Computed values

compound, symmetry, case, method, result
Al3In2P2Sb3, Cm, -, PBEsol, hole mass (harmonic mean over directions) 0.149 m_e
SrMgAuSi2, I-4m2, -, MACE-MPA-0 (machine-learned potential), bulk modulus 67 GPa
Be2HgZn2Se5, R3m, -0.75% uniaxial strain along [11-20], HSE06, calculated band gap 1.51 eV
VTi2Si3C6, "P3m1, #156", uniaxial [11-20] strain of -1%, PBEsol, volume 11.3 Å³/atom